First-principles data

Formula & Symmetry & Functional & Energy of mixing from Bi2Sb2Se3Te3 and Bi2As2Se3Te3 in the Cm structure [meV/atom] \\
\hline
Bi$_{4}$SbAs$_{3}$Se$_{6}$Te$_{6}$ & Pm & PBE+D3(BJ) & 2.293 \\